DFT results

Formula	Space group	Case	Functional	Remark	N↑ − N↓ in the atom's Voronoi cell [electrons]
diamond cubic Si	Fd-3m	vacancy of Si next to interstitial Li, charge +1, spin 1, about Cs symmetry, nucleus: Si with 3 Si at 2.35 to 2.36 Å, 3.97 Å from the atom with the most spin	DD-PBE0 on HSE06 geometries	-	-0.069
monoclinic HfO2	P21/c	interstitial Ru, charge +2, spin 1, about Ci symmetry, nucleus: Hf with 7 O at 2.04 to 2.21 Å, 2.97 Å from the atom with the most spin, mean of 2 alike	r2SCAN on HSE06 geometries	the ground state is unsure	0.000
3C-silicon carbide	F-43m	Vac_Si, 3C polytype, charge -1, spin 3/2, about Td symmetry, nucleus: Si with 4 C at 1.88 to 1.89 Å, 3.58 Å from the atom with the most spin, mean of 6 alike	PBEsol on HSE06 geometries	-	0.001
low quartz (silica)	-	(Ga_Si–H_i) defect complex, charge -1, spin 1/2, about C1 symmetry, nucleus: Si with 4 O at 1.57 to 1.63 Å, 3.23 Å from the atom with the most spin	PBEsol on HSE06 geometries	this charge is never the stable one	0.008
beta-silicon nitride	P6_3/m	Mn_Si, charge -2, spin 5/2, about Cs symmetry, nucleus: Si with 4 N at 1.64 to 1.75 Å, 3.1 Å from the atom with the most spin	r2SCAN on HSE06 geometries	-	0.015